With DFT-PBE, we obtain for AlGaNAs in No. 160 a lattice constant a of 3.546 Å, a c-axis lattice parameter of 18.27 Å, a D_calc of 4.649 g/cm3, a ⟨dNN⟩ of 2.110 Å and a shortest nearest-neighbor distance of 1.997 Å.